Computed values

Crystal	Symmetry	Theory	Result
K₂DyTmTe₄	P2/m	r²SCAN+rVV10 shifted to the HSE06 gap	refractive index at 589 nm (perpendicular to the ab plane) 2.58; refractive index at 589 nm (along a) 2.88; refractive index at 589 nm (along b) 2.88
CsRbCdPb	P21/m	r²SCAN shifted to the HSE06 gap	refractive index at 589 nm (at 40° from a) 4.09; refractive index at 589 nm (at 23° from c) 2.68; refractive index at 589 nm (along b) 4.00
wurtz-stannite Cu₂FeSiS₄	-	r²SCAN shifted to the HSE06 gap	refractive index at 589 nm (along a) 2.67; refractive index at 589 nm (along b) 2.82; refractive index at 589 nm (along c) 2.75
Rb₂Li₂SnO₄	C2/m	r²SCAN shifted to the HSE06 gap	refractive index at 589 nm (at 5° from c) 1.80; refractive index at 589 nm (nearly perpendicular to the bc plane) 1.83; refractive index at 589 nm (along b) 1.83
CaAgF₃	Cmmm	r²SCAN shifted to the HSE06 gap	refractive index at 589 nm (along a) 1.53; refractive index at 589 nm (along b) 1.54; refractive index at 589 nm (along c) 1.59
La3ZnAlS7	P63	r²SCAN shifted to the HSE06 gap	refractive index at 589 nm (across c) 2.60; refractive index at 589 nm (along c) 2.49
YAc3P2N6	P-3m1	r²SCAN shifted to the HSE06 gap	refractive index at 589 nm (across c) 2.78; refractive index at 589 nm (along c) 2.82
GeI2	R-3m	r²SCAN+rVV10 shifted to the HSE06 gap	refractive index at 589 nm (across c) 3.15; refractive index at 589 nm (along c) 2.93